Ge₄NF₄Cl, ultrathin sheet; DFT-PBEsol; length of lattice vector a: 4.868 Å; unit-cell parameter b: 8.118 Å; average nearest-neighbor distance: 1.969 Å; z_max − z_min of the atomic positions: 3.658 Å
monoclinic ordered Ta₀.₂₅Nb₀.₇₅S₂ (P2/m), +1% biaxial strain in the (001) plane; PBE+D3(BJ); length of lattice vector a: 5.812 Å; unit-cell parameter b: 3.358 Å; length of lattice vector c: 12.00 Å; crystallographic density Dx: 5.149 g cm⁻³; average nearest-neighbor distance: 2.470 Å; shortest S–neighbor distance in the first coordination shell: 2.464 Å
cubic Laves phase HfV₂; DFT-PBE; length of lattice vector a: 7.318 Å; crystallographic density Dx: 9.502 g cm⁻³; average nearest-neighbor distance: 2.736 Å [observed: a = 7.37 Å (hydrogen-free compound), density 9.3 g/cm³ (Laves C15)]
Ge2Si5C5 (P3m1), at 1 GPa; r²SCAN+rVV10; length of lattice vector a: 2.962 Å; length of lattice vector c: 19.46 Å; crystallographic density Dx: 3.883 g cm⁻³; average nearest-neighbor distance: 1.907 Å; shortest C–neighbor distance in the first coordination shell: 1.782 Å; largest C–ligand distance in the first coordination shell: 2.061 Å